Simulation summary

At the r2SCAN+rVV10//rev-vdW-DF2 level, SiF(CH$_3$)$_2$* → SiFCH$_3$* + CH$_3$* on Ru(0001) (remark: not checked against measurements) shows a Δ$_r$E for separately adsorbed species of -0.46 eV.
At the r2SCAN+rVV10//rev-vdW-DF2 level, Ta(HBr)(NH$_2$)Br$_3$* → Ta(NH$_2$)Br$_3$* + HBr* on the N-terminated ε-TaN(10$\bar{1}$1) surface (remark: this method puts whole depositions too far uphill) shows a Δ$_r$E for separately adsorbed species of -1.06 eV.
According to RPBE//rev-vdW-DF2, the reaction NHNH* → 2 NH* on Cu(111) (remark: not checked against measurements) has a Δ$_r$E for separately adsorbed species of -0.79 eV.
According to rev-vdW-DF2//r2SCAN+rVV10, the reaction O-H* + Hf(MeCp)2Me2 → O-Hf(MeCp)Me2* + MeCpH (Hf(MeCp)2Me2 = dimethylbis(methylcyclopentadienyl)hafnium) at a full inhibitor layer of acetic acid (bound by AcOH + OH* → C2H3O2* + H2O; 6.7 per nm²), less one molecule per cell, on amorphous HfO$_2$ with 6.7 OH per 100 Å² of surface (1.19 nm² supercell) (remark: not checked against measurements; a surface atom is drawn up, over an unknown barrier; one patch of a glass that a learned potential made) has a ΔE, separated reactants → adsorbed products of 0.19 eV and an E(separated products) − E(separated reactants) of 0.30 eV.
At the RPBE//rev-vdW-DF2 level, the reaction cyclo[CH2CH2CHCHCH2CHCHCH]* → cyclo[CCH2CH2CHCHCH2CHCH]* + H* on Rh(211) (remark: not checked against measurements) shows a Δ$_r$E for separately adsorbed species of -0.19 eV.
According to rev-vdW-DF2//r2SCAN+rVV10, the reaction SbH3(g) → SbH2* + H* (dissociative adsorption) at neighbouring atoms of two dimers in one row (bare Ge and bare Ge) on clean Si(001)-2×1 (2.36 nm² cell) (remark: not checked against measurements) has a reaction energy relative to the separated reactants of -1.45 eV.
At the optB88-vdW//r2SCAN+rVV10 level, the reaction MoCl5 → MoCl4* + Cl* at a full inhibitor layer of trimethoxy(propyl)silane (bound by Si(nPr)(OMe)3 → SiC5H13O2* + CH2O* + ½ H2; 2.0 per nm²) on clean Mo(110) surface (1.54 nm² supercell) (remark: not checked against measurements; the inhibitors move aside, over an unknown barrier) shows a ΔE, separated reactants → adsorbed products of -3.53 eV.
According to rev-vdW-DF2//r2SCAN+rVV10, the reaction AlMe2(OiPr) → AlMe(OiPr)* + Me* (AlMe2(OiPr) = isopropoxodimethylaluminium) at a full inhibitor layer of bis(dimethylamino)dimethylsilane (bound by SiMe2(NMe2)2 → SiC4H12N* + C2H6N*; 1.3 per nm²) on clean W(110) surface (1.48 nm² supercell) (remark: not checked against measurements; other bonds change too; the inhibitors move aside, over an unknown barrier) has a ΔE, separated reactants → adsorbed products of -0.85 eV.
At the rev-vdW-DF2 level, the reaction SiHCH3* → CH3* + SiH* on Ni/Si-terminated NiSi(111) (remark: not checked against measurements) shows a Δ$_r$E for separately adsorbed species of -0.91 eV.
According to optB88-vdW//rev-vdW-DF2, the reaction Mo(NH)(OH)* → Mo(OH)N* + H* on Mo/N-terminated β-Mo2N(001) (remark: this method puts whole depositions too far uphill) has a Δ$_r$E for separately adsorbed species of 0.24 eV.
At the RPBE//rev-vdW-DF2 level, the reaction SiCH3* → CH3* + Si* on Si-terminated Mo3Si(110) (remark: not checked against measurements) shows a Δ$_r$E for separately adsorbed species of 0.26 eV.
At the r2SCAN on r2SCAN+rVV10 geometries level, the reaction Si-CH3 + HF → Si-F + CH4 of one molecule with one Si-CH3 bond in organosilicate glass (SiCOH) with one methyl group to three Si (modelled as Si30C10O55H30) (at one 1.83 Å bond picked for a low transition state, with the attacked Si bonded to 3 O and 1 C, and the leaving C to 3 H and 1 Si at angles of 109°, 111° and 113° to the bond) (remark: the same calculation in r2SCAN+rVV10 missed its lab check on reaction energies; the glass is a bond-switching model) shows a ΔE$_r$ (free gas + empty glass → reacted glass + free gaseous byproduct, < 0 if favorable) of -1.61 eV.